Task: estimate the CHGNet 0.3.0 (machine-learned potential) result for FeLa$_2$LiO$_6$ in R$\bar{3}$.
Answer: V/N 12 Å3/atom

Q: What does Stillinger-Weber (force field) give for CdZnS2 in P3m1 (+3% biaxial strain in the (10-10) plane)?
A: The V/N is 23 Å3/atom.